Calculated properties

Formula & Space group & Theory & Density of states within about 0.2 eV of the Fermi level [states/eV per atom] & Spin polarisation near the Fermi level [%] & Largest spin moment on one atom [μB] \\
\hline
UNi4In & F-43m & r2SCAN meta-GGA & 1.163 & 33.33 & 1.551 \\